First-principles data

TiMoC (100) surface (I-4m2), 8.5 Å film
functional: GGA-PBE
avg. NN distance r_NN: 2.046 Å
film thickness (nucleus to nucleus): 6.645 Å
separation of the closest pair of atoms: 1.995 Å

ordered Hg0.4Zn0.6S0.8Se0.2 (010) surface (Imm2), 5.9 Å film
functional: GGA-PBEsol
avg. NN distance r_NN: 2.357 Å
film thickness (nucleus to nucleus): 4.381 Å
separation of the closest pair of atoms: 2.277 Å

TaMo3N4, (10-10) thin film, about 7 Å thick, with C for the outermost N
functional: GGA-PBEsol
avg. NN distance r_NN: 2.102 Å
thickness t measured between outermost atomic centres: 6.383 Å
substituent–host nearest-neighbor distance in the film: 2.044 Å

WMo2, (110) thin film, about 9 Å thick, with Nb for the outermost Mo
functional: GGA-PBEsol
avg. NN distance r_NN: 2.673 Å
thickness t measured between outermost atomic centres: 6.742 Å
substituent–host nearest-neighbor distance in the film: 2.711 Å

B20 manganese monosilicide (001) surface (P213), 4.5 Å film
functional: GGA-PBE
avg. NN distance r_NN: 2.359 Å
film thickness (nucleus to nucleus): 3.052 Å
separation of the closest pair of atoms: 2.330 Å

PbSiC2 (11-20) surface (R3m), 10.2 Å film
functional: GGA-PBEsol
avg. NN distance r_NN: 1.887 Å
film thickness (nucleus to nucleus): 10.24 Å
separation of the closest pair of atoms: 1.390 Å

PtPdGe2 (Pmc21), (010) surface, 6.1 Å film
functional: GGA-PBEsol
avg. NN distance r_NN: 2.453 Å
film thickness (nucleus to nucleus): 4.732 Å
separation of the closest pair of atoms: 2.419 Å

body-centered cubic molybdenum (110) surface, 13.2 Å film
functional: LDA
avg. NN distance r_NN: 2.645 Å
film thickness (nucleus to nucleus): 10.85 Å
separation of the closest pair of atoms: 2.618 Å

IGZO (11-20) surface (R3m), 4.9 Å film
functional: LDA
avg. NN distance r_NN: 1.912 Å
film thickness (nucleus to nucleus): 3.482 Å
separation of the closest pair of atoms: 1.821 Å

Au2O3 (Fdd2), (010) surface, 6.5 Å film
functional: GGA-PBE
avg. NN distance r_NN: 1.982 Å
film thickness (nucleus to nucleus): 5.243 Å
separation of the closest pair of atoms: 1.960 Å

GaAl5N6 (P31m), (10-10) surface, 14.1 Å film
functional: GGA-PBE
avg. NN distance r_NN: 1.874 Å
film thickness (nucleus to nucleus): 12.70 Å
separation of the closest pair of atoms: 1.792 Å

cubic calcium fluoride (110) surface, 9.4 Å film
functional: LDA
avg. NN distance r_NN: 2.256 Å
film thickness (nucleus to nucleus): 7.539 Å
separation of the closest pair of atoms: 2.205 Å

HfSnO4 (100) surface (Cmmm), 10.2 Å film
functional: r²SCAN
avg. NN distance r_NN: 2.016 Å
film thickness (nucleus to nucleus): 9.314 Å
separation of the closest pair of atoms: 1.957 Å

CaCuP (11-20) surface (P63/mmc), 8.0 Å film
functional: r²SCAN
avg. NN distance r_NN: 2.443 Å
film thickness (nucleus to nucleus): 5.981 Å
separation of the closest pair of atoms: 2.210 Å

YGa2, (11-20) film, about 13 Å thick, with Pb for the outermost Ga
functional: GGA-PBE
avg. NN distance r_NN: 2.760 Å
thickness t measured between outermost atomic centres: 11.88 Å
substituent–host nearest-neighbor distance in the film: 2.889 Å

ordered Sn0.5Ge0.5 (10-10) surface (P63/mmc), 10.1 Å film
functional: LDA
avg. NN distance r_NN: 2.768 Å
film thickness (nucleus to nucleus): 7.250 Å
separation of the closest pair of atoms: 2.680 Å

zircon-type scandium phosphate (110) surface (I41/amd), 9.4 Å film
functional: GGA-PBE
avg. NN distance r_NN: 1.654 Å
film thickness (nucleus to nucleus): 8.895 Å
separation of the closest pair of atoms: 1.545 Å

PdSeS (P21/c), (001) surface, 5.8 Å film
functional: GGA-PBEsol
avg. NN distance r_NN: 2.261 Å
film thickness (nucleus to nucleus): 4.759 Å
separation of the closest pair of atoms: 2.107 Å

Ni2In3 (P-3m1), (0001) surface, 5.2 Å film
functional: LDA
avg. NN distance r_NN: 2.625 Å
film thickness (nucleus to nucleus): 3.641 Å
separation of the closest pair of atoms: 2.616 Å

InSbSTe2 (R3m), 2D slab, 2 layers
functional: r2SCAN+D3(BJ)
avg. NN distance r_NN: 2.847 Å
thickness t measured between outermost atomic centres: 16.80 Å
average interlayer spacing: 9.876 Å

Pb3Cd2Se5 (010) surface (C2/m), 6.0 Å film
functional: r²SCAN
avg. NN distance r_NN: 2.769 Å
film thickness (nucleus to nucleus): 3.490 Å
separation of the closest pair of atoms: 2.728 Å

alpha-germanium monosulfide, 2D slab, 4 layers
functional: rVV10
avg. NN distance r_NN: 2.477 Å
thickness t measured between outermost atomic centres: 18.80 Å
average interlayer spacing: 5.388 Å

NbIrSi (Pnma), (100) surface, 6.4 Å film
functional: GGA-PBEsol
avg. NN distance r_NN: 2.453 Å
film thickness (nucleus to nucleus): 6.076 Å
separation of the closest pair of atoms: 2.350 Å

MnNiAlSi (110) surface (F-43m), 8.0 Å film
functional: GGA-PBE
avg. NN distance r_NN: 2.408 Å
film thickness (nucleus to nucleus): 6.609 Å
separation of the closest pair of atoms: 2.341 Å

ferroelectric orthorhombic zirconia (100) surface, 10.5 Å film
functional: GGA-PBEsol
avg. NN distance r_NN: 2.022 Å
film thickness (nucleus to nucleus): 9.765 Å
separation of the closest pair of atoms: 2.011 Å

KMgBi (100) surface (P4/nmm), 12.2 Å film
functional: r²SCAN
avg. NN distance r_NN: 3.141 Å
film thickness (nucleus to nucleus): 9.947 Å
separation of the closest pair of atoms: 2.819 Å

PtPd2 (I4/mmm), (001) surface, 11.9 Å film
functional: GGA-PBE
avg. NN distance r_NN: 2.777 Å
film thickness (nucleus to nucleus): 9.812 Å
separation of the closest pair of atoms: 2.771 Å

W2MoSi6 (001) surface (C222), 19.8 Å film
functional: r²SCAN
avg. NN distance r_NN: 2.518 Å
film thickness (nucleus to nucleus): 17.69 Å
separation of the closest pair of atoms: 2.433 Å

CuSnO2 (P4mm), 2D slab, 3 layers
functional: PBE+D3(BJ)
avg. NN distance r_NN: 2.026 Å
thickness t measured between outermost atomic centres: 10.19 Å

Cd3SeTe2 (100) surface (Imm2), 6.8 Å film
functional: GGA-PBEsol
avg. NN distance r_NN: 2.654 Å
film thickness (nucleus to nucleus): 4.949 Å
separation of the closest pair of atoms: 2.573 Å

CuInAl, (110) thin film, about 9 Å thick, with Tl for the outermost In
functional: GGA-PBE
avg. NN distance r_NN: 2.613 Å
thickness t measured between outermost atomic centres: 7.517 Å
substituent–host nearest-neighbor distance in the film: 2.855 Å

ordered Hf0.5Zr0.5C (110) surface (P4/mmm), 4.7 Å film
functional: GGA-PBE
avg. NN distance r_NN: 2.216 Å
film thickness (nucleus to nucleus): 2.244 Å
separation of the closest pair of atoms: 2.203 Å